| crystal | space group | method | result |
|---|---|---|---|
| WNi6Al intermetallic | P4/mmm | r2SCAN meta-GGA | mean net atomic charge of W from Bader analysis 0.84 e; mean net atomic charge of Ni from Bader analysis -0.47 e; mean net atomic charge of Al from Bader analysis 1.95 e |
| scandium platinum phosphide ScPtP | P-6m2 | r2SCAN meta-GGA | mean net atomic charge of Sc from Bader analysis 1.72 e; mean net atomic charge of Pt from Bader analysis -1.14 e; mean net atomic charge of P from Bader analysis -0.58 e |